DFT results

compound & symmetry & system & functional & remark & result \\
\hline
alpha-Al$_2$O$_3$ & R-3c & vacancy–Ga complex (V$_{O}$–Ga$_{Al}$), charge -1, spin 1/2, about C1 symmetry & r2SCAN on HSE06 geometries & - & combined contribution of all aluminum atoms to the net spin magnetisation 0.40 electrons; combined contribution of all gallium atoms to the net spin magnetisation 0.29 electrons; combined contribution of all oxygen atoms to the net spin magnetisation 0.31 electrons \\
AlN & - & H–Be complex (H$_{i}$–Be$_{Al}$), charge -1, spin 1/2, about Cs symmetry & HSE06 & this charge is never the stable one & combined contribution of all aluminum atoms to the net spin magnetisation 0.08 electrons; combined contribution of all beryllium atoms to the net spin magnetisation 0.00 electrons; combined contribution of all hydrogen atoms to the net spin magnetisation 0.53 electrons; combined contribution of all nitrogen atoms to the net spin magnetisation 0.39 electrons \\